| formula | space group | method | result |
|---|---|---|---|
| LaC9 | C2/m | r2SCAN+rVV10 | density ρ 3.73 g/cm³; decomposition energy ΔEd (compound minus competing phases) 29 meV atom⁻¹; cohesive energy Ec 7.45 eV per atom; DOS at EF 0.19 per eV per atom |
| NiGaSi | P4/mbm | DFT-r2SCAN | average volume per atom 13.1 A^3/atom |